Calculated properties

an O vacancy near the interface of amorphous HfO2 on amorphous In3GaZn2O8, 0.7 Å into the amorphous In3GaZn2O8 from interface 2, at a site bonded to 1 Hf + 3 In
functional: HISS
remark: one site in one model; the glass itself may hold the carrier; not converged with the cell's size; a lower structure may be missing; the same calculation in HSE06 missed its lab check
E$_t$ − E$_v$ (+2/0), a-In$_3$GaZn$_2$O$_8$: 3.13 eV